Simulation summary

transition-state theory on ωB97M-V//r²SCAN+rVV10 run on amorphous SiO2 with 4.1×10¹⁴ OH/cm², reaction O-[C4H12NSi]* + Ru(EtCp)(NC4H4) → O-Ru(NC4H4)* + [C4H12NSi]EtCp (Ru(EtCp)(NC4H4) = (ethylcyclopentadienyl)(pyrrolyl)ruthenium) at a full inhibitor layer of bis(dimethylamino)dimethylsilane (bound by SiMe2(NMe2)2 + H* → SiC4H12N* + C2H7N; 2.1 per nm²), 1.45 nm² cell, gas at 10 Pa (remark: not checked against measurements; a higher saddle may lie on the way; from a constrained structure, not a true saddle; one patch of a glass that a learned potential made; the slab has a lower form; with estimated vibrations) finished: log10 of net reaction events per site per second at 150 °C, disregarding competing reactions = -40.1, log10 of net reaction events per site per second at 250 °C, disregarding competing reactions = -32.5, log10 of net reaction events per site per second at 350 °C, disregarding competing reactions = -27.6
transition-state theory on rev-vdW-DF2//r²SCAN+rVV10 run on NH2/NH-terminated amorphous Si3N4 (4.3 NH2/nm², 4.3 NH/nm²), reaction C2H3O2* + H* → CH4 + CO2* at a full inhibitor layer of acetic acid (bound by AcOH + NH2* → C2H3O2* + NH3; 4.3 per nm²), 1.16 nm² cell (remark: r2SCAN+rVV10 missed its lab check on layers' densities and losses; its edge-sharing tetrahedra may be unusually reactive; one patch of a glass that a learned potential made; the loss may only thin the layer; the slab has a lower form; with estimated vibrations) finished: log10 of net reaction events per site per second at 150 °C, disregarding competing reactions = -28.1, log10 of net reaction events per site per second at 250 °C, disregarding competing reactions = -20.2, log10 of net reaction events per site per second at 350 °C, disregarding competing reactions = -14.8, log10 of net reaction events per site per second at 450 °C, disregarding competing reactions = -10.9